Formula & Symmetry & System & Method & Result \\
\hline
tetragonal NiCuIn4 & P4/mmm, #123 & in the NiAuIn4 lattice & r2SCAN & average nearest-neighbour interatomic distance 2.734 angstrom; average distance from the Cu site to its 8 nearest neighbors 2.789 angstrom \\
tetragonal CuZn2InS4 & I-42m, #121 & in the CuZn2GaS4 lattice & r2SCAN & average nearest-neighbour interatomic distance 2.281 angstrom; average distance from the In site to its 4 nearest neighbors 2.433 angstrom \\
cubic ordered RbMg0.5Cd0.5F3 & Fm-3m, #225 & (001)-plane biaxial strain: +2.25%, cell clamped out of plane & r2SCAN & average nearest-neighbour interatomic distance 2.245 angstrom; shortest center-to-vertex distance in the F coordination polyhedron 2.001 angstrom; distance from fluorine to the furthest atom in its first coordination sphere 2.275 angstrom \\
tetragonal V3Zn & P4/mmm, #123 & in the V3Al lattice & r2SCAN & average nearest-neighbour interatomic distance 2.588 angstrom; average distance from the Zn site to its 14 nearest neighbors 2.822 angstrom \\